Calculated properties

Calculations on the neutral Zrᵢ defect in vacancy-ordered double perovskite cesium zirconium chloride (supercell size: 36 atoms) with optB88-vdW (remark: doubtful: the moment doesn't fit the electron count, so bands are partly filled on this k-mesh) yield a total magnetic moment per cell of 2.152 μB and a maximum spin magnetic moment on a single atom of 1.390 μB.